Calculated properties

Compound & Theory & W_sep [J/m2] & Shortest nearest-neighbour distance across the interface [angstrom] & Φ(film) − Φ(substrate) [eV] \\
\hline
I4/mcm W5Si3(100) on Pm-3m ZrRu(110) & r2SCAN+rVV10 & 3.12 & 2.45 & 0.00 \\